Simulation summary

* gas-phase silylation MoH2Cp2 + SiHCl3 → MoH(SiCl3)Cp2 + H2: ωB97X-D3(BJ) d(Mo-H) for the reacting bond of reactant 1 1.67 angstrom, Mayer bond order of the first reactant's reacting molybdenum–hydrogen bond 0.84, Hirshfeld charge of Mo in the first reactant 0.35 e, separation between the H and Si atoms of the second reactant's reacting bond 1.47 angstrom, Mayer bond order in reactant 2 of the H–Si bond involved in the reaction 0.94
* MoH(O)2I + H2 → MoH2(O)2 + HI (gas-phase protonolysis): ωB97X-D3(BJ) distance between the newly bonded Mo and H atoms in the first product 1.72 angstrom, Mayer bond index for the Mo-H bond formed in the first product 0.94, Mo Hirshfeld charge (first product) 0.86 e, length of the new hydrogen–iodine bond in the second reaction product 1.61 angstrom, Mayer bond index for the H-I bond formed in the second product 0.99